DFT results

SevenNet-0 (machine-learned potential) run on U₂Co₃Al (P6₃/mmc) finished: lowest optical phonon at the zone centre (negative if imaginary) = 28.26 cm⁻¹
optPBE-vdW run on Mg₃Sc₂O₆ (R3m), constrained to the Mg₃Ga₂O₆ lattice finished: hole mass (harmonic mean over directions) = 1.322 m_e
PBEsol run on Sc4In3N7 (I4/mmm), +1% biaxial strain in the (001) plane finished: hole mass (harmonic mean over directions) = 0.502 m_e, energy relative to the unstrained cell = 2.447 meV/atom, mean in-plane stress, positive in tension = 3.424 GPa
PET-OMat-S (machine-learned potential) run on Cr₈Ir (I4/mmm), [001] axis strained uniaxially by +3% finished: volume = 12.2 Å³ per atom
PBEsol run on Eu3HgSTe3 (R3m), +1% biaxial strain in the (11-20) plane finished: lattice constant a = 4.358 Å, lattice constant c = 43.63 Å, density = 7.509 g/cm³, mean distance to the nearest neighbour = 3.037 Å, shortest distance from Hg to its first shell of neighbours = 3.039 Å, longest distance from Hg to its first shell of neighbours = 3.155 Å
PBEsol run on In₄Ga₂P₅As (P3m1) finished: shear modulus (Hill average) = 35.30 GPa, Young's modulus (Hill average) = 90.32 GPa, elastic constant C11 = 119.1 GPa, elastic constant C12 = 43.38 GPa, elastic constant C13 = 38.34 GPa, elastic constant C33 = 136.1 GPa
LDA run on HfZrTi₂C₂N₂ (C2/m) (remark: doubtful: it includes the strain energy of another functional's geometry) finished: energy of formation = -1.51 eV per atom
HSE06 run on MnCr₂SnO₆ (R3) finished: largest spin moment on one atom = 4.550 μB
SevenNet-l3i5 (machine-learned potential) run on Cu₇Au (P6̄m2) finished: shear modulus (Hill average) = 31.98 GPa, Young's modulus (Hill average) = 89.76 GPa, elastic constant C11 = 196.4 GPa, elastic constant C12 = 147.6 GPa, elastic constant C13 = 120.5 GPa, elastic constant C33 = 225.2 GPa
r2SCAN+SOC run on CuWS₄ (P2/c), at p = 2 GPa finished: volume = 17.9 Å³ per atom
PET-OMat-S (machine-learned potential) run on LiZrCoPb (P4₂22) finished: highest zone-centre vibration of the computed cell = 410.0 cm⁻¹, energy relative to the F-43m order = 145.0 meV/atom
r²SCAN run on ZnY2Pd3 (P4/mmm), +1% biaxial strain in the (001) plane (remark: doubtful: the k-mesh, or the interpolation on it, may be too coarse) finished: lattice constant a = 3.467 Å, lattice constant c = 9.582 Å, mean distance to the nearest neighbour = 2.857 Å, shortest distance from Pd to its first shell of neighbours = 2.686 Å, longest distance from Pd to its first shell of neighbours = 3.013 Å, strain normal to the (001) plane = -0.717 %
PBEsol run on TaNbCN (R-3m), +3.6% uniaxial strain along [0001] finished: volume = 11.0 Å³ per atom
HSE06+D3 run on Si₂H₆Zn (P2₁/c) finished: mean electron mass = 0.53 electron masses
PET-OMAD-S (machine-learned potential) run on CaIn₂SrCl₆ (R3) finished: shear modulus (Hill average) = 7.03 GPa, Young's modulus (Hill average) = 18.92 GPa, elastic constant C11 = 34.33 GPa, elastic constant C12 = 23.44 GPa, elastic constant C13 = 15.83 GPa, elastic constant C33 = 19.87 GPa
r²SCAN run on MnFe3N4 (Fmm2) finished: volume = 9.4 Å³ per atom